Calculations on Zr3CN2 (No. 12) (+3.6% shear strain between [001] and [010]) with WC yield a density of states within about 0.4 eV of the Fermi level of 0.287 states/eV per atom.
Calculations on Hf3NbO8 (No. 121) with PBEsol (remark: doubtful) yield a density of states within about 0.4 eV of the Fermi level of 0.336 states/eV per atom.
Calculations on MnP-type PtGe (No. 62) with PBEsol yield a density of states within about 0.4 eV of the Fermi level of 0.269 states/eV per atom.
With rev-vdW-DF2, we obtain for Cd3Sn5Se8 (No. 42) (remark: doubtful) a density of states within about 0.4 eV of the Fermi level of 0.216 states/eV per atom.